First-principles data

compound  space group  case  theory  remark  result
BaZn₂Sb  P4mm  -  SCAN+rVV10  -  density of states within about 0.2 eV of the Fermi energy 0.518 states/eV per atom; ⟨v_F⟩ 4.086 10⁵ m/s
Ni₃AuIn₈  Pm3̄m  -  PET-OMAD-S (machine-learned potential)  -  Voigt–Reuss–Hill shear modulus 33.25 GPa; E_Hill 88.49 GPa; largest normal-mode wavenumber at the simulation cell's Brillouin-zone center 194.2 cm⁻¹; mixing energy relative to AuIn₂ and NiIn₂ in the Fm3̄m structure 2.969 meV per atom; Voigt-Reuss-Hill Poisson ratio ν_VRH 0.331; polycrystalline P-wave velocity 3.850 km s⁻¹
Mg2Zn4SeTe5  P3m1  -  PET-OMAD-S (machine-learned potential)  -  C44 14.16 GPa; Voigt-Reuss-Hill Poisson ratio ν_VRH 0.322; polycrystalline P-wave velocity 3.712 km s⁻¹; S-wave velocity of the polycrystalline material 1.901 km s⁻¹; Debye temperature from elastic wave velocities 207.2 K
Zr₂Co  I4/mcm  -  LDA  -  density of states within about 0.2 eV of the Fermi energy 1.206 states/eV per atom
Be₂Ge₂BiSb₃  C2  -  HSE06  -  theoretical minimum direct band gap 0.862 eV
In₄AlP₄Sb  Imm2  -  PET-OMAD-S (machine-learned potential)  -  volume 25.9 Å3/atom
CaMgCu  I4mm  -  HSE06  -  theoretical energy gap 0.00 eV
Pb₃Zn₃TeSe₅  Cm  -  HSE06  doubtful: it includes the strain energy of another functional's geometry  mixing energy relative to PbZnSe₂ and PbZnTe₂ in the R3m structure -4.663 meV per atom
Sc₂MnOs₂Sn  P3̄m1  -  PBEsol  -  B_0 161 GPa
PbCrF6  R-3  -  r2SCAN  without LO-TO splitting  highest Γ-point phonon frequency 605 cm⁻¹
C15 TaV2  Fd-3m  -  SOGGA  -  ΔE_f -0.11 eV per atom
SnGe7C2  I-4m2  -1% biaxial strain in the (100) plane  PBEsol  -  volume 18.7 Å3/atom
ZnGa₂SnN₄  I4̄  -  PBEsol  -  B_0 169 GPa
Sr2MgCu  P4mm  on the lattice of Sr2MgAg  HSE06  -  density of states within about 0.2 eV of the Fermi energy 0.360 states/eV per atom
GaAl₂PAs₂  I4̄m2  +1% uniaxial deformation along [001]  PET-MAD-S 1.6 (machine-learned potential)  -  volume 22.2 Å3/atom
TaWZr₂C₄  Pmm2  -  r2SCAN-L  -  volume 12.3 Å3/atom